First-principles data

gas-phase reaction RhCp(CO)(OH2) → RhCp(OH2) + CO | a collision-limit estimate on r2SCAN-D4//PBE0-D3(BJ) (remark: not checked against measurements) | log10 of the upper limit to the high-pressure-limit rate constant (s⁻¹) at 200 °C -7.5 | log10 of the upper limit to the high-pressure-limit rate constant (s⁻¹) at 300 °C -2.9 | log10 of the upper limit to the high-pressure-limit rate constant (s⁻¹) at 400 °C 0.3
aqueous-phase [Si(C2H4NO2)(OH)4]−, trigonal bipyramidal, singlet, ligand bound by 1 amine N; ligand, in any protonation state: glycinate | B3LYP-D4/C-PCM with no outer waters | maximum harmonic vibrational wavenumber 3828 cm⁻¹
Cu atom dissolved interstitially in amorphous ZrO2, charge +2, mean over cells | DD-PBE0 on r2SCAN geometries (remark: not checked against measurements; a learned potential made the glass) | ΔE‡ for 10 Å migration from the lowest-energy site 2.82 eV
electron-impact ion-pair formation from gas-phase SnF2Cl2 giving SnF2Cl⁺ and Cl⁻ | PBE0-D3(BJ)//ωB97X-D3(BJ) (remark: not checked against measurements) | minimum energy thermochemically required for the reaction at 0 K 9.53 eV
monoclinic Hf0.5Zr0.5O2 (P21/c), clamped to the polar phase's (001) plane at -2% biaxial strain, in its own lowest orientation, one quasi-random Hf16Zr16O64 cell | r2SCAN+rVV10 | mean Born dynamical charge of Hf 5.19 e | mean Born dynamical charge of Zr 5.27 e | mean Born dynamical charge of O -2.62 e
Ir(hfac) adsorbed on Ir(111), hfac: hexafluoroacetylacetonate | optB88-vdW//rev-vdW-DF2 (remark: the same calculation in rev-vdW-DF2 missed its lab check) | formation energy E_f with respect to solid iridium and gaseous H2O, CH4, HF and H2 9.50 eV
4H-SiC, silicon divacancy (V_Si–V_Si), on the hexagonal site of Si and the hexagonal site of Si, net spin 6 μB at charge -2 and 5 μB at charge -3, in a metastable form at charge -2 | DD-r2SCAN (remark: the same atoms are lower as another defect; the spin is unsure; the pair isn't bound at some charges; such values missed their lab check) | vertical emission energy for recombination of a conduction band electron with the defect in charge state -2 1.00 eV | E_abs for electron photoemission to the conduction band from q = -3 (vertical) 1.56 eV | Eem for hole capture at q = -3 (vertical, if radiative) 1.94 eV | optical ionization energy (vertical) for hole detrapping from charge -2 2.51 eV
isolated V⁰–Te⁰ atom pair, lowest electronic state found, spin-unrestricted | scalar-relativistic r2SCAN | expectation value of the S² operator with the atoms 2.2 Å apart 3.99
amorphous multicomponent oxide with In, Ga and Zn cations in a mole ratio of 2:1:2, In atom (bonded to 5 O at 2.07 to 2.27 Å), defect-free, quenched sample 1 | LAK on r2SCAN geometries (remark: such values missed their lab check, which had only other elements; a learned potential made the glass) | ¹¹⁵In quadrupolar coupling constant C_Q 205 MHz
loss of one Cl atom from adsorbed SiCl4 to the surface, forming SiCl3* and Cl*, on Si-terminated TaSi2(10-12) | optB88-vdW//rev-vdW-DF2 (remark: the same calculation in rev-vdW-DF2 missed its lab check) | activation energy from the adsorbed reactant 0.54 eV | apparent activation barrier, referenced to the gas-phase reactant 0.02 eV
gaseous BCl2(OH2), name: aquadichloroboron | ωB97M-V//ωB97X-D3(BJ) (remark: not checked against measurements) | ionization energy without geometry relaxation 7.19 eV | first adiabatic ionization energy 5.54 eV | adiabatic electron affinity (optimised anion fragmented but still loosely held together) 1.66 eV | vertical electron detachment energy of the weakly bound anionic fragment complex 2.73 eV
amorphous multicomponent oxide with In, Ga and Zn cations in a mole ratio of 2:1:3, O atom (bonded to 1 In and 3 Zn; 3.72 Å from the defect) at an O vacancy holding two H (charge +2; as one H on metal and a hydroxyl; the missing O was bonded to 1 In and 2 Zn; nearest metals Zn at 1.9 Å, In at 2.2 Å, Zn at 2.4 Å, In at 3.1 Å and Zn at 3.6 Å) | DFT-r2SCAN (remark: not checked against measurements; a learned potential made the glass; without the cell's charged background, about 0.2 eV higher per unit of positive charge; with the core hole its sign may differ) | initial-state O 1s binding energy relative to the average for oxygen in the defect-free film 0.20 eV | initial-state O 1s core-level shift (CLS) from the same atom's binding energy in the pristine structure 0.10 eV
gaseous AlMe2(OAc), name: (acetato)dimethylaluminium | CCSD(T)//ωB97X-D3(BJ) (remark: not checked against measurements) | ionization energy without geometry relaxation 9.86 eV | first adiabatic ionization energy 8.92 eV
amorphous multicomponent oxide with In, Ga and Zn cations in a mole ratio of 5:1:6, Zn atom (bonded to 5 O; to 4 O without the defect; 2.52 Å from the defect) at interstitial H (charge -1; as a hydroxyl; nearest metals Zn at 2.4 Å, Zn at 2.5 Å, In at 2.5 Å, Zn at 2.5 Å and In at 2.9 Å) | HSE06 on r2SCAN geometries (remark: such values missed their lab check; a learned potential made the glass; metals trap two of the electrons, and in HSE06 such forms are almost never as stable as charge +1; includes a lasting rearrangement of the glass) | ⁶⁷Zn quadrupole coupling constant (C_Q) 30.4 MHz
amorphous multicomponent oxide with In, Ga and Zn cations in a mole ratio of 1:3:2, In atom (bonded to 6 O; to 5 O without the defect; 3.74 Å from the defect) at an O vacancy holding one H (charge +1; as H on metal; the missing O was bonded to 3 Ga and 1 Zn; nearest metals Ga at 1.8 Å, Ga at 2.2 Å, Ga at 2.3 Å, Zn at 2.3 Å and Ga at 2.9 Å) | LAK on r2SCAN geometries (remark: such values missed their lab check, which had only other elements; a learned potential made the glass) | ¹¹⁵In quadrupolar coupling constant C_Q 239 MHz
non-crystalline InGaZnO4 formed by cooling at 270 kelvin per picosecond, Zn atom (bonded to 4 O; to 5 O without the defect; 2.58 Å from the defect) at interstitial H (charge -1; as a hydroxyl; nearest metals Zn at 2.5 Å, Ga at 2.6 Å, Zn at 2.6 Å, Ga at 2.8 Å and In at 2.8 Å) | DFT-r2SCAN (remark: not checked against measurements; a learned potential made the glass; it may ionize in a larger cell; metals trap two of the electrons, and in HSE06 such forms are almost never as stable as charge +1; without the cell's charged background, about 0.2 eV higher per unit of positive charge; with the core hole its sign may differ) | initial-state Zn 1s binding energy relative to the average for zinc in the defect-free film 0.10 eV | initial-state Zn 1s core-level shift (CLS) from the same atom's binding energy in the pristine structure 0.45 eV
gas-phase ion-pair formation e⁻ + Ru(chd)(CO)3 → Ru(chd)(CO)2⁻ + CO⁺ + e⁻, chd: 1,3-cyclohexadiene | r2SCAN-D4//ωB97X-D3(BJ) (remark: not checked against measurements) | minimum energy thermochemically required for the reaction at 0 K 14.36 eV
reaction Ti(CH3)Cl3(g) + 4 SiH2I2(g) → TiSi2(s) + 3/2 SiCl2(g) + 1/2 SiI2(g) + CH4(g) + 7 HI(g) | ωB97M-V with measured sublimation enthalpies and rev-vdW-DF2's formation energy of the solid (remark: this method missed its lab check) | ΔH(298 K) of reaction 5.03 eV
clean Mo(110), TaCl5 adsorbed on a full inhibitor layer of butanethiol (bound by BuSH → C4H9S* + ½ H2; 5.9 per nm²), 1.54 nm² cell, gas at 10 Pa | transition-state theory on r2SCAN+rVV10 (remark: not checked against measurements; with estimated vibrations) | log10(θ) at adsorption-desorption equilibrium for the intact molecule, 400 °C, reactions ignored -7.8
one Na atom on a free-standing h-BN sheet, one layer thick, with a 21.8° grain boundary built from 5-7 dislocation cores with B-B bonds, where it lands from below | r2SCAN+rVV10 (remark: this method missed its lab check) | z coordinate relative to the sheet's mid-plane -3.63 angstrom
amorphous multicomponent oxide with In, Ga and Zn cations in a mole ratio of 1:2:1, O atom (bonded to 2 Ga and 1 Zn; 3.35 Å from the defect) at interstitial H (charge -1; as a hydroxyl; nearest metals Ga at 2.3 Å, Zn at 2.3 Å, In at 2.6 Å, Ga at 2.8 Å and Ga at 3.0 Å) | DFT-r2SCAN (remark: not checked against measurements; a learned potential made the glass; it may ionize in a larger cell; metals trap two of the electrons, and in HSE06 such forms are almost never as stable as charge +1; without the cell's charged background, about 0.2 eV higher per unit of positive charge; with the core hole its sign may differ) | initial-state O 1s binding energy relative to the average for oxygen in the defect-free film 0.10 eV | initial-state O 1s core-level shift (CLS) from the same atom's binding energy in the pristine structure -0.03 eV
gas-phase reaction MoH2Cp2 + cyclo[OSiH2OSiH2] → MoH(OSiH2OSiH3)Cp2, second reactant: a molecular model of a siloxane ring of two Si; surface modeled: silica | ωB97M-V//ωB97X-D3(BJ) (remark: not checked against measurements) | singlet TS enthalpy relative to isolated reactants (T = 298 K) 149.1 kJ/mol
clean W(110), reaction Mo(NMe2)4 → Mo(NMe2)3* + NMe2* (Mo(NMe2)4 = tetrakis(dimethylamido)molybdenum) at a full inhibitor layer of (dimethylamino)trimethylsilane (bound by SiMe3(NMe2) → SiC5H14N* + ½ H2; 2.0 per nm²), 1.48 nm² cell, gas at 10 Pa | transition-state theory on optB88-vdW//r2SCAN+rVV10 (remark: not checked against measurements; the inhibitors move aside, over an unknown barrier; with estimated vibrations) | base-10 logarithm of the unimolecular rate constant from the adsorbed state in s⁻¹ at 250 °C -14.3
isolated H⁰–Zr⁰ atom pair, lowest electronic state found, relative to the separate atoms | scalar-relativistic PBE0 (remark: not checked against measurements) | V(r = 0.6 Å) 64.56 eV | V(r = 0.7 Å) 38.50 eV | V(r = 0.8 Å) 23.31 eV | V(r = 0.9 Å) 14.09 eV | V(r = 1 Å) 8.251 eV | V(r = 1.1 Å) 4.415 eV
isolated Ag⁰–Tl⁰ atom pair, lowest electronic state found, spin-unrestricted | scalar-relativistic r2SCAN | N↑ − N↓ at 1.5 Å separation 2 | N↑ − N↓ at 1.6 Å separation 2 | N↑ − N↓ at 1.8 Å separation 0.00 | N↑ − N↓ at 2 Å separation 0.00 | N↑ − N↓ at 2.2 Å separation 0.00 | N↑ − N↓ at 2.4 Å separation 0.00
orthorhombic K2Cu5Te5 (space group No. 63), r2SCAN structure, axes a < b < c | DFT-r2SCAN (remark: without dispersion, so weakly bound layers or chains may lie too far apart) | ballistic conductance per unit area across the (111) plane 0.264 ×10¹⁵ S/m²
pseudomorphic Ni film on Pt(100) | rev-vdW-DF2 (remark: the same calculation in r2SCAN+rVV10 missed its lab check on wetting) | layer 1 addition energy per atom, relative to the equilibrium bulk metal (negative: wets) 0.05 eV | formation energy per atom of monolayer 2 relative to the unstrained bulk metal 0.13 eV | formation energy per atom of monolayer 3 relative to the unstrained bulk metal 0.11 eV | areal energy cost of depositing the first monolayer from the bulk metal (negative if favorable) 0.11 J/m² | overlayer-to-subsurface energy difference per atom, E_sub − E_surf, for the first ML capped by one substrate layer -0.32 eV
gaseous SiH3(OPh), name: (phenoxy)silane | binary-encounter-Bethe (BEB) theory on Hartree-Fock orbitals with an ωB97M-V threshold (remark: not checked against measurements) | total electron-impact ionization cross section Q_ion(70 eV) 17.3 Å² | total electron-impact ionization cross section Q_ion(100 eV) 16.9 Å² | total electron-impact ionization cross section Q_ion(200 eV) 13.4 Å² | total electron-impact ionization cross section Q_ion(500 eV) 7.89 Å² | total electron-impact ionization cross section Q_ion(1000 eV) 4.79 Å²
Se vacancy near the interface of amorphous HfO2 on monolayer WSe2, 1.6 Å into the monolayer WSe2 from interface 2, at a site bonded to 3 W | r2SCAN+rVV10 (remark: one site in one model; the same calculation in HSE06 missed its lab check) | ε(0/-1) − E_VBM (monolayer WSe2) 1.03 eV
(0001) face of ruthenium with 25% of its hcp hollows filled by oxygen in a 2×2 superstructure, surface Ru atom (bonded to 9 Ru, and to O and C of the adsorbate; 1.2 Å below the adsorbate-free surface's top heavy atom; one of 2 alike) beside intact adsorbed RuCpEt(CO)2, coverage 0.99 per nm² | RPBE ΔSCF on r2SCAN+rVV10 geometries (remark: its lab check passed, but had no case like this; at best metastable, as a reacted form is lower) | Ru 3d5/2 BE (vs. EF, one-point calibration to experiment) 279.80 eV | Ru 3d5/2 CLS relative to the substrate component -0.19 eV
F-substituted β-Si3N4(0001) (6.0 F/nm² and 6.0 NH/nm² before substitution, 0.7 N/nm² removed, 3 F added per N removed), removal of one surface atom as SiF4(g), 1.50 nm² cell | HSE06//r2SCAN+rVV10 (remark: not checked against measurements; a rebuilt layer, which a real surface needn't reach; an upper bound) | lowest removal energy found among the sites, with any ligands supplied by the surface 3.72 eV
AlP (space group F-43m), Se on P's site at the intrinsic stacking fault on (111), charge +1, relative to its site in the bulk on the polar fault's lower-energy side | r2SCAN (VASP) (remark: not checked against measurements; uncertain by about 0.005 eV from the potential step across the fault) | site energy at 0.4 Å from the fault center toward the anion face (hexagonal stacking) 0.040 eV | E_seg (hexagonal stacking, 2.8 Å from the fault midplane toward the cation face) 0.004 eV | site energy at 3.6 Å from the fault center toward the anion face (cubic stacking) 0.068 eV | site energy at 5.9 Å from the fault center toward the cation face (cubic stacking) -0.003 eV | site energy at 9.9 Å from the fault center toward the anion face (cubic stacking) 0.069 eV